Simulation summary

[r2SCAN meta-GGA] V2Ru2Ge (space group R-3m, #166): bulk modulus K = 253 GPa
[r2SCAN+rVV10] Ba8In8O19 (space group Cm): bulk modulus K = 100 GPa
[r2SCAN meta-GGA] Hf3NiO (space group Cmcm, #63): bulk modulus K = 178 GPa
[r2SCAN+rVV10] Sr2MgH6 (space group P-3): bulk modulus K = 39 GPa
[r2SCAN meta-GGA] Y4InN3 (space group P63/mmc, #194): bulk modulus K = 118 GPa
[r2SCAN meta-GGA] TiV3C4 (space group I4/mmm, #139): bulk modulus K = 306 GPa
[r2SCAN meta-GGA] ThHfN2 (space group R-3m, #166): bulk modulus K = 217 GPa
[r2SCAN meta-GGA] scheelite-type potassium perrhenate: bulk modulus K = 25 GPa [experiment: bulk modulus 18 GPa]
[r2SCAN meta-GGA] Zn3Al2S6 (space group Cm, #8): bulk modulus K = 54 GPa
[r2SCAN meta-GGA] FeZrSbO6 (space group P312): bulk modulus K = 206 GPa
[r2SCAN+U] manganese orthostannate (space group P4322, #95): bulk modulus K = 146 GPa
[r2SCAN+U+rVV10] NaCuO (space group I4/mmm): bulk modulus K = 55 GPa
[r2SCAN meta-GGA] Gd2Ni2Pb (space group Cmmm): bulk modulus K = 79 GPa
[r2SCAN meta-GGA] AgZnPS4 (space group Pna21, #33): bulk modulus K = 41 GPa
[r2SCAN meta-GGA] YSGG (space group Ia-3d, #230): bulk modulus K = 164 GPa
[r2SCAN meta-GGA] HoIrSi2 (space group Cmcm): bulk modulus K = 145 GPa